MgCd2Sc6Al3 (space group C2/m) by r2SCAN -> N(E) within ~0.4 eV of E_F 0.648 states/eV per atom, polycrystalline shear modulus in the Voigt-Reuss-Hill approximation 42.23 GPa, aggregate Young's modulus Y (VRH) 106.5 GPa, Poisson's ratio from the Hill-averaged bulk and shear moduli 0.261, longitudinal wave speed c_L in a polycrystal 5.707 km s⁻¹, isotropic aggregate V_S 3.245 km s⁻¹
tetragonal Mg2CuFeO3Se (space group P4/nmm, No. 129) by optPBE-vdW -> N(E) within ~0.4 eV of E_F 0.406 states/eV per atom, spin polarisation near the Fermi level -57.49 %, largest single-site spin moment (m_max) 2.835 μB
cubic Zr2MnS4 (space group Fd-3m, No. 227), antiferromagnetic order between adjacent (001) planes by LDA -> N(E) within ~0.4 eV of E_F 0.567 states/eV per atom, largest single-site spin moment (m_max) 3.608 μB
TiPt3S3Te4Se (space group Cm), +1.6% biaxial strain in the (100) plane by rev-vdW-DF2 -> N(E) within ~0.4 eV of E_F 0.339 states/eV per atom, total energy per atom referenced to zero strain 4.289 meV/atom, mean biaxial stress (tension positive) 1.868 GPa
tetragonal Sr2PtAuGa12 (space group I4/mmm, No. 139), (100)-plane biaxial strain: +3% by TASK -> N(E) within ~0.4 eV of E_F 0.258 states/eV per atom
triclinic CrPt4 (space group P-1, No. 2) by MGGAC -> N(E) within ~0.4 eV of E_F 1.080 states/eV per atom, largest single-site spin moment (m_max) 3.208 μB
orthorhombic Hf4Ag3PdCu4 (space group Amm2, No. 38) by HSE06 -> N(E) within ~0.4 eV of E_F 0.330 states/eV per atom
ZrW2AlC2 (space group P63/mmc), on the lattice of TiW2AlC2 by LAK -> N(E) within ~0.4 eV of E_F 0.395 states/eV per atom
cubic PtSbS (space group P213, No. 198), under an applied pressure of 4 GPa by r2SCAN -> N(E) within ~0.4 eV of E_F 0.396 states/eV per atom
tetragonal Co8Sn (space group I4/mmm, No. 139), spin-polarized, FM by PBEsol -> N(E) within ~0.4 eV of E_F 1.067 states/eV per atom, spin polarisation near the Fermi level -49.45 %, largest single-site spin moment (m_max) 1.422 μB
triclinic HfTiZr2Se2Te6 (space group P1, No. 1) by OFR2 -> N(E) within ~0.4 eV of E_F 0.303 states/eV per atom
tetragonal Ca3W2N6 (space group I4/mmm, No. 139), (001)-plane biaxial strain: -1% by MVS -> N(E) within ~0.4 eV of E_F 0.077 states/eV per atom
triclinic Mg3Y2CuAu (space group P1, No. 1) by r2SCAN (remark: doubtful: the cells may differ in a second way, such as a distortion that only some of them made, so their differences needn't come from the stated change) -> N(E) within ~0.4 eV of E_F 0.554 states/eV per atom, total-energy difference E − E(ordered Amm2) -0.278 meV/atom
trigonal AuCuBr6 (space group P3, No. 143) by mBEEF -> N(E) within ~0.4 eV of E_F 0.628 states/eV per atom
orthorhombic BaCoO2 (space group Cmme, No. 67), (010)-plane biaxial strain: +1.5% by PBEsol -> N(E) within ~0.4 eV of E_F 0.821 states/eV per atom, largest single-site spin moment (m_max) 2.027 μB, mean biaxial stress (tension positive) 2.888 GPa
NiCu4 (space group P42/m), at 12 GPa by LDA (VWN) -> N(E) within ~0.4 eV of E_F 0.465 states/eV per atom